hybrid DFT (HSE06) run on GaAs (gallium arsenide), tungsten at an interstitial site, charge +2, spin 1, about C3v symmetry, nucleus: As with 4 Ga at 2.50 to 2.53 Å and 1 W at 2.78 Å, 2.78 Å from the atom with the most spin, mean of 3 alike (remark: the isotropic part lacks core polarization; in a test radical the isotropic part was over 25% off the all-electron value) finished: principal ⁷⁵As hyperfine value (smallest in size) = -9.91 MHz, principal ⁷⁵As hyperfine value (middle in size) = -19.5 MHz, principal ⁷⁵As hyperfine value (largest in size) = 37.0 MHz